First-principles data

Q: What does transition-state theory on r2SCAN+rVV10 give for tetrakis(dimethylamido)hafnium adsorbed on a full inhibitor layer of butylphosphonic acid (bound by BuPO3H2 + H* → PC4H10O3* + H2; 5.1 per nm²), less one molecule per cell, on H-capped silicon (100)-(2×1) surface, one H on each atom of the dimers (surface cell area 1.18 nm², p = 10 Pa) (remark: not checked against measurements; with estimated vibrations)?
A: The log10 of the equilibrium fractional coverage of the molecular (non-dissociated) precursor state at 250 °C, ignoring its reactions is -9.6.

Q: What does transition-state theory on r2SCAN+rVV10 give for tetrakis(dimethylamido)titanium adsorbed on a full inhibitor layer of acetylacetone (enol) (bound by Hacac → C5H7O2* + ½ H2; 2.5 per nm²) on bare ruthenium(0001) (surface cell area 1.57 nm², p = 10 Pa) (remark: not checked against measurements; with estimated vibrations)?
A: The log10 of the equilibrium fractional coverage of the molecular (non-dissociated) precursor state at 250 °C, ignoring its reactions is -6.9.

Task: estimate the transition-state theory on HSE06-D3(BJ)//r2SCAN+rVV10 result for methoxo(methyl)bis(methylcyclopentadienyl)hafnium adsorbed on a full inhibitor layer of trimethoxy(propyl)silane (bound by Si(nPr)(OMe)3 + H* → SiC5H13O2* + CH4O; 2.8 per nm²) on amorphous SiO2 with 4.1 OH/nm² (surface cell area 1.45 nm², p = 10 Pa) (remark: not checked against measurements; one patch of a glass that a learned potential made; the slab has a lower form; with estimated vibrations).
Answer: log10 of the equilibrium fractional coverage of the molecular (non-dissociated) precursor state at 250 °C, ignoring its reactions -8.6

Q: What does transition-state theory on optB88-vdW//r2SCAN+rVV10 give for MoO2Cl2 adsorbed on a full inhibitor layer of pyridine (bound by pyridine → C5H4N* + ½ H2; 4.7 per nm²), less one molecule per cell, on bare tungsten(110) (surface cell area 1.48 nm², p = 10 Pa) (remark: not checked against measurements; it binds more strongly between the inhibitors; the adsorbed precursor has a lower state, perhaps behind a barrier; the inhibitors move aside, over an unknown barrier; with estimated vibrations)?
A: The log10 of the equilibrium fractional coverage of the molecular (non-dissociated) precursor state at 400 °C, ignoring its reactions is -0.1.

Q: What does transition-state theory on HSE06-D3(BJ)//r2SCAN+rVV10 give for H2 adsorbed on a full inhibitor layer of bis(dimethylamino)dimethylsilane (bound by SiMe2(NMe2)2 + H* → SiC4H12N* + C2H7N; 1.8 per nm²) on amorphous Al2O3 with 7.2 OH per nm² (1.11 nm² cell, gas at 10 Pa) (remark: r2SCAN+rVV10 missed its lab check on layers' densities and losses; one patch of a glass that a learned potential made; the slab has a lower form)?
A: The log10 of the equilibrium fractional coverage of the molecular (non-dissociated) precursor state at 250 °C, ignoring its reactions is -9.0.

Task: estimate the transition-state theory on HSE06-D3(BJ)//r2SCAN+rVV10 result for bis(ethylcyclopentadienyl)ruthenium adsorbed on a full inhibitor layer of HCOOH (bound by HCOOH + NH2* → CHO2* + NH3; 4.3 per nm²), less one molecule per cell, on amorphous Si3N4 film surface with NH2 and NH site densities of 4.3 and 4.3 nm⁻², respectively (surface cell area 1.16 nm², p = 10 Pa) (remark: not checked against measurements; crowded by its periodic images; one patch of a glass that a learned potential made; the slab has a lower form; with estimated vibrations).
Answer: log10 of the equilibrium fractional coverage of the molecular (non-dissociated) precursor state at 250 °C, ignoring its reactions -4.5

Q: What does transition-state theory on r2SCAN+rVV10 give for bis(tert-butylimido)bis(dimethylamido)molybdenum adsorbed on a full inhibitor layer of trimethoxy(propyl)silane (bound by Si(nPr)(OMe)3 → SiC5H13O2* + CH3O*; 1.7 per nm²) on clean TiN(100) (surface cell area 1.78 nm², p = 10 Pa) (remark: not checked against measurements; its electronic state is in doubt; with estimated vibrations)?
A: The log10 of the equilibrium fractional coverage of the molecular (non-dissociated) precursor state at 250 °C, ignoring its reactions is -9.8.

Q: What does transition-state theory on optB88-vdW//r2SCAN+rVV10 give for butylphosphonic acid adsorbed on amorphous HfO2 with 6.7 OH/nm² (surface cell area 1.19 nm², p = 10 Pa) (remark: not checked against measurements; one patch of a glass that a learned potential made)?
A: The log10 of the equilibrium fractional coverage of the molecular (non-dissociated) precursor state at 250 °C, ignoring its reactions is 0.0.

Q: What does transition-state theory on rev-vdW-DF2//r2SCAN+rVV10 give for tetrakis(dimethylamido)hafnium adsorbed on a full inhibitor layer of butanethiol (bound by BuSH → C4H9S* + ½ H2; 5.9 per nm²), less one molecule per cell, on bare Mo(110) (1.54 nm² cell, gas at 10 Pa) (remark: not checked against measurements; with estimated vibrations)?
A: The log10 of the equilibrium fractional coverage of the molecular (non-dissociated) precursor state at 250 °C, ignoring its reactions is -11.2.

Task: estimate the transition-state theory on rev-vdW-DF2//r2SCAN+rVV10 result for H2O adsorbed on a full inhibitor layer of methanethiol (bound by MeSH → CH3S* + ½ H2; 6.1 per nm²) on bare Cu(111) (1.48 nm² cell, gas at 10 Pa) (remark: r2SCAN+rVV10 missed its lab check on layers' densities and losses).
Answer: log10 of the equilibrium fractional coverage of the molecular (non-dissociated) precursor state at 250 °C, ignoring its reactions -8.0